Q: What does PBEsol ΔSCF on r2SCAN+rVV10 geometries give for a surface Ti atom (bonded to 5 O, and to C of the adsorbate; 0.7 Å below the adsorbate-free surface's top heavy atom) beside intact adsorbed pyrrole on pristine (101) facet of anatase TiO₂ (coverage 0.86 per nm²) (remark: its calibration, in a metal, may not carry over; less sure, as electrons probably drifted into a level that the hole pulls down; less sure for a transition metal in a compound)?
A: The Ti 2p3/2 BE (vs. E_vac of the adsorbate-free surface, one-point calibration to experiment) is 462.89 eV.

Task: estimate the PBEsol ΔSCF on r2SCAN+rVV10 geometries result for a surface Ti atom (bonded to 5 N, and to Si of the adsorbate; 0.1 Å below the adsorbate-free surface's top heavy atom) beside reacted SiI4 (split into I3Si (on Ti) and I (on Ti)) on bare TiN(100) (coverage 0.86 per nm²) (remark: its lab check passed, but had no case like this; its calibration, in a metal, may not carry over; other products may be lower).
Answer: Ti 2p3/2 core-level binding energy relative to E_F (calibrated against one experimental peak) 454.71 eV